Simulation summary

polar orthorhombic (Pca21) Hf<sub>0.5</sub>Zr<sub>0.5</sub>O<sub>2</sub> with Lu on 6.25% of the cation sites and compensating vacancies on 1.56% of the O sites, (001) film, +2% biaxial strain, one Hf<sub>15</sub>Zr<sub>15</sub>Lu<sub>2</sub>O<sub>63</sub> SQS / r2SCAN+rVV10 / effective coordination number of Lu: 6.3 / mean bond length of Lu: 2.234 Å / effective coordination number of Hf: 6.6 / mean bond length of Hf: 2.143 Å / effective coordination number of Zr: 6.5 / mean bond length of Zr: 2.153 Å
P21/c monoclinic phase of Hf<sub>0.5</sub>Zr<sub>0.5</sub>O<sub>2</sub> with Lu dopants on 3.12% of cation sites and Ta co-dopants on 3.12%, σ = 0, single SQS configuration, Hf<sub>15</sub>Zr<sub>15</sub>LuTaO<sub>64</sub> / r2SCAN+rVV10 / effective coordination number of Lu: 6.8 / mean bond length of Lu: 2.219 Å / effective coordination number of Hf: 6.7 / mean bond length of Hf: 2.128 Å / effective coordination number of Zr: 6.7 / mean bond length of Zr: 2.140 Å
monoclinic (P21/c) Hf0.5Zr0.5O2 with Lu on 12.5% of the cation sites and compensating vacancies on 3.12% of the O sites, stress-free, one quasi-random Hf14Zr14Lu4O62 cell / r2SCAN+rVV10 / effective coordination number of Lu: 6.5 / mean bond length of Lu: 2.221 Å / effective coordination number of Hf: 6.5 / mean bond length of Hf: 2.117 Å / effective coordination number of Zr: 6.5 / mean bond length of Zr: 2.136 Å
tetragonal (P42/nmc) HfO<sub>2</sub>:Lu with Lu at a cation-site fraction of 12.5% and compensating V_O at an O-site fraction of 3.12%, σ = 0, single SQS configuration, Hf<sub>28</sub>Lu<sub>4</sub>O<sub>62</sub> / r2SCAN+rVV10 / effective coordination number of Lu: 7.4 / mean bond length of Lu: 2.278 Å / effective coordination number of Hf: 6.8 / mean bond length of Hf: 2.142 Å / effective coordination number of O: 3.5 / mean bond length of O: 2.156 Å
P21/c monoclinic phase of HfO<sub>2</sub> with Lu dopants on 12.5% of cation sites and Ta co-dopants on 12.5%, σ = 0, single SQS configuration, Hf<sub>24</sub>Lu<sub>4</sub>Ta<sub>4</sub>O<sub>64</sub> / r2SCAN+rVV10 / effective coordination number of Lu: 6.7 / mean bond length of Lu: 2.210 Å / effective coordination number of Hf: 6.7 / mean bond length of Hf: 2.126 Å / effective coordination number of Ta: 6.5 / mean bond length of Ta: 2.042 Å
tetragonal (P42/nmc) ZrO<sub>2</sub>:Lu with Lu at a cation-site fraction of 6.25% and compensating V_O at an O-site fraction of 1.56%, epitaxially strained to the (111) plane of the polar phase at 0% biaxial strain, in its own lowest-energy orientation, single Zr<sub>30</sub>Lu<sub>2</sub>O<sub>63</sub> SQS / r2SCAN+rVV10 / effective coordination number of Lu: 7.5 / mean bond length of Lu: 2.282 Å / effective coordination number of Zr: 6.7 / mean bond length of Zr: 2.156 Å / effective coordination number of O: 3.4 / mean bond length of O: 2.163 Å
(Lu, Ta)-codoped t-ZrO<sub>2</sub> (P42/nmc) with dopants on 6.25% and 6.25% of cation sites, respectively, σ = 0, single SQS configuration, Zr<sub>28</sub>Lu<sub>2</sub>Ta<sub>2</sub>O<sub>64</sub> / r2SCAN+rVV10 / effective coordination number of Lu: 7.6 / mean bond length of Lu: 2.276 Å / effective coordination number of Zr: 6.7 / mean bond length of Zr: 2.153 Å / effective coordination number of Ta: 4.9 / mean bond length of Ta: 1.961 Å
polar orthorhombic (Pca21) HfO<sub>2</sub> with Lu on 6.25% of the cation sites and Ta on 6.25% of the cation sites, σ = 0, single SQS configuration, Hf<sub>28</sub>Lu<sub>2</sub>Ta<sub>2</sub>O<sub>64</sub> / r2SCAN+rVV10 / effective coordination number of Lu: 6.8 / mean bond length of Lu: 2.224 Å / effective coordination number of Hf: 6.8 / mean bond length of Hf: 2.131 Å / effective coordination number of Ta: 6.6 / mean bond length of Ta: 2.046 Å
LaLuO<sub>3</sub> in its perovskite form, (001)-oriented film under +1% biaxial strain, space group P21/m / r2SCAN+rVV10 (remark: not checked against measurements) / effective coordination number of Lu: 6 / largest displacement of Lu from its ideal site: 0.00 Å / largest displacement of O from its ideal site: 0.73 Å
(Lu, Nb)-codoped t-ZrO<sub>2</sub> (P42/nmc) with dopants on 12.5% and 12.5% of cation sites, respectively, σ = 0, single SQS configuration, Zr<sub>24</sub>Lu<sub>4</sub>Nb<sub>4</sub>O<sub>64</sub> / r2SCAN+rVV10 / effective coordination number of Lu: 7.7 / mean bond length of Lu: 2.278 Å / effective coordination number of Zr: 6.8 / mean bond length of Zr: 2.156 Å / effective coordination number of Nb: 4.3 / mean bond length of Nb: 1.913 Å
(Lu, Ta)-codoped t-Hf<sub>0.5</sub>Zr<sub>0.5</sub>O<sub>2</sub> (P42/nmc) with dopants on 6.25% and 6.25% of cation sites, respectively, σ = 0, single SQS configuration, Hf<sub>14</sub>Zr<sub>14</sub>Lu<sub>2</sub>Ta<sub>2</sub>O<sub>64</sub> / r2SCAN+rVV10 / effective coordination number of Lu: 7.6 / mean bond length of Lu: 2.275 Å / effective coordination number of Hf: 6.5 / mean bond length of Hf: 2.134 Å / effective coordination number of Zr: 6.7 / mean bond length of Zr: 2.154 Å